Computed values

According to mBJ, aluminum antimonide (-1.5% (110) biaxial strain) (remark: doubtful) has an electron effective mass of 0.38 m_0. In experiments on unstrained AlSb (F-43m), the electron mass is 0.3 m_e (mean value). At the PBE+D3(BJ) level, ZnAl2SnO6 [P-3m1] shows a formation energy of -2.2 eV per atom. At the CHGNet 0.3.0 (machine-learned potential) level, Ti4H5 [P-42m] (-3% (001) biaxial strain) shows an atomic volume of 9 Å3/atom. At the MS2 level, BaSrHf2O6 [Imm2] (remark: doubtful) shows a direction-averaged hole mass mh (harmonic mean) of 1.969 m_0. At the LDA level, θ-Al2O3 [C2/m] (+1.2% uniaxial strain along [001]) shows a computed bandgap of 4.4 eV. Experimentally, unstrained Al2O3 (θ, C2/m) has a band gap of 7.4 eV. At the PET-OMAD-S (machine-learned potential) level, BaCaBi2Sb2 [Cm] shows a shear modulus (VRH average) of 14.57 GPa and a Young's modulus E in the Hill approximation of 37.80 GPa. At the PET-OMat-S+D3(BJ) (machine-learned potential) level, WMoS3Se [P3m1] (+1.2% (0001) biaxial strain) shows an energy relative to the unstrained structure of 4.018 meV per atom and a ⟨σ∥⟩ (tension positive) of 2.910 GPa. At the r2SCAN level, TiSiC2 [P3m1] shows an electron effective mass of 0.68 m_0. According to HSE06@PBE, Sr2Pb2O3S [Fmm2] (-1.6% (001) biaxial strain) has a computed bandgap of 1.6 eV. At the PBEsol level, KYSn2O6 [Amm2] (at a pressure of 7.5 GPa) shows an atomic volume of 13 Å3/atom. According to r2SCAN, Si4C3Ge [R3m] (remark: doubtful: it includes the strain energy of another functional's geometry) has a formation energy of 0.0 eV per atom. At the PBE+D3 level, Ga6N5P [P3m1] shows a DOS within ~0.4 eV of EF of 0.047 states/eV per atom. According to revPBE, AgSn2 [I4/mmm] has a DOS within ~0.2 eV of EF of 0.391 states/eV per atom and an average band velocity magnitude at EF of 9.985 10⁵ m/s. At the SevenNet-l3i5 (machine-learned potential) level, PbSrIr2O6 [P-6m2] (remark: without LO-TO splitting) shows a highest phonon wavenumber at q = 0 (without LO–TO splitting) of 693 1/cm. At the WC level, lanthanum monotelluride [Fm-3m] (same cell size and shape as YTe) shows a DOS within ~0.2 eV of EF of 0.567 states/eV per atom and an average band velocity magnitude at EF of 7.620 10⁵ m/s. At the LDA level, Cu2InAlTe4 [I-4] (ε_[110] = +2.4%, uniaxial) shows a direction-averaged hole mass mh (harmonic mean) of 0.130 m_0. At the PBEsol level, MgZn7O8 [Pm] shows a direction-averaged hole mass mh (harmonic mean) of 0.518 m_0. According to CHGNet 0.3.0 (machine-learned potential), HfNbV2O8 [P2/m] (+4.5% (001) biaxial strain) has an atomic volume of 12 Å3/atom. According to PBEsol, bct indium has a C44 of 12.35 GPa. When it is measured, the C44 is 6.55 GPa (single crystal, 293 K). According to PBEsol, SrZnF4 [Cmc21] has a θD^el of 334.8 K. According to MS2, PbSi2 [C2/m] has a DOS within ~0.2 eV of EF of 0.043 states/eV per atom. At the BLYP level, monoclinic ZrO2 [P21/c] (-1.5% biaxial strain in the (001) plane) shows an electron effective mass of 1.48 m_0. At the r2SCAN level, Sn3Ge3Si2 [P3m1] ((11-20) in-plane biaxial strain of +1%, no out-of-plane cell relaxation) shows a DOS within ~0.2 eV of EF of 0.036 states/eV per atom. At the PBEsol level, MgCu2 Laves phase (at a pressure of 15 GPa) shows a lattice constant a of 6.689 Å, a D_calc of 6.719 g/cm³, an avg. NN distance rNN of 2.501 Å, a distance from copper to the closest atom in its first coordination shell of 2.365 Å, a longest Cu bond length in the first coordination shell of 2.365 Å and a dilatation ΔV/V of -10.52 %. As measured, MgCu2 (C15 MgCu2 type, Fd-3m) at ambient pressure has a = 7.027 Å. As measured, MgCu2 (Fd-3m) at ambient pressure has a density of 5.7924 g/cm³ (single crystal, 200 K).